Simulation summary

With PBE0-D3(BJ)//ωB97X-D3(BJ), we obtain for the gas-phase ion-pair formation e⁻ + MnCp(CO)(OH2) → Mn(CO)(OH2)⁺ + Cp⁻ + e⁻ (remark: not checked against measurements; a ground state's spin is unsure) a thermodynamic energy threshold E_thr at 0 K of 7.15 eV.

Calculations on an O atom (bonded to 2 In and 2 Ga; to 2 In and 1 Ga without the defect; 2.69 Å from the defect) at an O vacancy with two H 2.1 and 4.1 Å away (charge +2; as one H on metal and a hydroxyl; the missing O was bonded to 1 In and 2 Ga; the metals nearest to the vacant site are Ga at 2.4 Å, In at 2.5 Å, Ga at 2.6 Å, In at 3.2 Å and In at 3.3 Å) in amorphous oxide with a metal composition of In:Ga:Zn = 3:2:1 with HSE06 on r2SCAN geometries (remark: such values missed their lab check; a learned potential made the glass) yield a ¹⁷O quadrupole coupling constant (C_Q) of 2.45 MHz.

Calculations on PH3/Ge(111):H, with each top-layer Ge bonded to a single H (molecular adsorption, coverage 0.80 nm⁻²) with r2SCAN+rVV10 (remark: not checked against measurements) yield a ΔE_ads (negative means binding) of -0.13 eV.

With HSE06 on r2SCAN geometries, we obtain for a Zn atom (bonded to 5 O and 1 H; to 5 O without the defect; 2.05 Å from the defect) at an O vacancy with one H 2.4 Å away (charge -1; as H on metal; the missing O was bonded to 4 Zn; the metals nearest to the vacant site are Zn at 1.6 Å, Zn at 1.6 Å, Zn at 1.8 Å, Zn at 2.3 Å and Zn at 3.2 Å) in amorphous GaZnO_x (Ga/Zn = 1/5) (remark: such values missed their lab check; a learned potential made the glass; the structure isn't a minimum in HSE06; it may ionize in a larger cell; metals trap two of the electrons, and in HSE06 such forms are almost never as stable as charge +1; the sign means little, as η is near 1) a C_Q (e²qQ/h) of ⁶⁷Zn of 10.0 MHz.

With RPBE, we obtain for W diffusion along the Σ9 (221)[1-10] symmetric tilt grain boundary in fcc Rh (remark: the same calculation in r2SCAN missed its lab check) an E(substitutional W) − E(most stable W state there) of 0.00 eV, an E(W_Rh + V_Rh pair) − E(most stable W state there) of 1.33 eV and an interstitial or interstitialcy W defect energy, with the most stable W state there as zero of 1.92 eV.

Calculations on CH3CHCH2(ads) on NiAl(100) with Al termination with RPBE//rev-vdW-DF2 (remark: the same calculation in rev-vdW-DF2 missed its lab check) yield a binding energy to the surface (negative if bound) of -1.00 eV and a formation energy relative to CH4(g) and H2(g) of 2.04 eV.

Calculations on an As dangling bond (backed by one As, one Ga and one In) with added S near the interface of Al2O3 on As-terminated In0.5Ga0.5As(001) (depth 0.9 Å in the In0.5Ga0.5As, upper As-terminated (001) face against Al2O3, interface 1) with HSE06 hybrid DFT (remark: one site in one model; the carrier is trapped on other atoms nearby; the site was built around H, so may be tight; a lower structure may be missing; the passivant also bonds to other atoms; includes a wider rearrangement of the stack; not checked against measurements) yield an Eb(S) at constant q = 0 (vs. free S atom, Eb > 0 means bound) of 3.28 eV.

With HSE06 hybrid DFT, we obtain for H interstitial near the amorphous La2O3/amorphous HfO2 interface (6.3 Å from interface 2 in a-La2O3, bonded to 1 O for q = +1 and to 4 La for q = -1) (remark: one site in one model; the H stays a proton, with its electrons on the stack's own atoms) a net spin moment, q = 0 of 1 Bohr magnetons, a nearest-neighbour distance of the H atom (H–O), q = 0 of 0.982 angstrom, an IAO partial charge on H (charge state 0) of 0.30 e and a highest Hirshfeld atomic spin density, on La, q = 0 of 0.21 Bohr magnetons.

Calculations on a freestanding ZrO2 membrane with (100) faces and 6 cation layers, derived from the polar oIII polymorph (Pca2_1) (clean 1×2 slab, polar direction c, 1 V_O and 2 substitutional Sm on Zr sites per 51 Å² cell, dopants in cation layer 2 (surface = 1)) with r2SCAN on r2SCAN+rVV10 geometries (remark: the same calculation in r2SCAN+rVV10 missed its lab check; the doped film is only metastable with the dopants in the middle; includes a rearrangement of a face with the dopants in the middle) yield a segregation energy relative to the film centre, negative if favourable of -0.142 eV per Sm.

Calculations on the band of the C-C stretch of CH bonded to two C (mixed with the bend of CH bonded to two C; bend of CH bonded to two C and two Co; the 3rd highest in wavenumber of 4 such; one mode per cell) at the reacting site after the step aniline → NHPh* + H* (aniline dissociates at a bond to H) on clean Co(0001) surface (0.8 nm² surface cell) with DFT (PBEsol) (remark: such values missed their lab check in r2SCAN+rVV10; the product may have lower forms) yield a harmonic wavenumber of 963 cm⁻¹.

Calculations on an O atom (bonded to 3 In and 1 Zn; 3.30 Å from the defect) at an O vacancy (charge 0; the missing O was bonded to 3 In; nearest metals In at 2.3 Å, In at 2.3 Å, In at 2.4 Å, In at 2.8 Å and In at 3.2 Å) in amorphous InZnO_x (In/Zn = 5/1) with r2SCAN meta-GGA (remark: not checked against measurements; a learned potential made the glass; with the core hole its sign may differ) yield an O 1s binding energy shift in the initial-state approximation, relative to the O mean in the pristine film of 0.86 eV and a defect-induced initial-state shift in the O 1s binding energy of the same atom of -0.01 eV.

Calculations on the point defect Ga_Ge in ordered GeSe0.25S0.75 [P-1] (ordered alloy, site 2i, nearest neighbors S ×3, mean distance 2.44 Å, μ set to pure-element values) with rev-vdW-DF2 with HSE06 band edges (remark: not checked against measurements) yield a midgap formation energy of -0.13 eV and a q minimizing the formation energy E_f(q) at EF = Eg/2 above the VBM of -1 e.

Calculations on the ligand redistribution WO2Cl2(g) + SiH(CH3)3(g) → WH(O)2Cl(g) + SiCl(CH3)3(g) with PBE0-D3(BJ)//ωB97X-D3(BJ) (remark: not checked against measurements) yield an enthalpy barrier at 298 K with respect to the free reactants on the singlet potential energy surface of 64.5 kJ mol⁻¹.

With HSE06 hybrid DFT, we obtain for the point defect Rh_Cd in wurtzite cadmium(II) selenide a ZPL position for electron capture by a center of charge +1 of 1.37 eV, a relaxation energy E_rel (electron capture, initial charge +1) of 0.30 eV, an avg. phonon energy (e⁻ capture at q = +1) of 21 meV, a lower limit of the Huang-Rhys parameter for electron capture at q = +1 of 14.2, a configuration-coordinate crossing-point barrier for electron capture by the +1 charge state of 0.93 eV and a vertical emission energy for radiative electron capture by the +1 state of 1.06 eV.

With HSE06 hybrid DFT, we obtain for the (B_Ga + Al_Ga) complex in wurtzite gallium mononitride [P6_3mc] (charge +1, spin 1/2, about Cs symmetry, nucleus: Ga with 4 N at 1.93 to 2.05 Å, 5.21 Å from the atom with the most spin) (remark: the isotropic part lacks core polarization) a ⁶⁹Ga isotropic hyperfine coupling of -7.13 MHz and an axial hyperfine coupling constant b of ⁶⁹Ga (with A∥ = a + 2b) of 1.24 MHz.

With r2SCAN ΔSCF, we obtain for an O atom (of a hydroxyl; neighbours Zn at 2.14 Å (which has 4 O), In at 2.24 Å (6 O), In at 2.38 Å (6 O); H at 0.988 Å; 0.99 Å from the defect) at interstitial H (charge -1; as a hydroxyl; nearest metals In at 2.6 Å, In at 2.6 Å, In at 2.8 Å, In at 2.9 Å and Zn at 2.9 Å) in amorphous oxide with a metal composition of In:Ga:Zn = 10:1:1 (remark: a learned potential made the glass; metals trap two of the electrons, and in HSE06 such forms are almost never as stable as charge +1; includes a lasting rearrangement of the glass; without the cell's charged background, about 0.2 eV higher per unit of positive charge) an oxygen 1s core-level binding energy minus its mean value in the film without defects of 1.14 eV.